DFT results

vacancy-ordered double perovskite Cs2TeCl6 (111), d_slab = 12.5 Å by DFT-r2SCAN (remark: doubtful: it includes the strain energy of another functional's geometry) -> specific surface energy 0.08 J/m^2
antifluorite Li2S (Fm-3m), (111) surface, 13.2 Å film by TPSS (remark: doubtful: it includes the strain energy of another functional's geometry) -> specific surface energy 0.34 J/m^2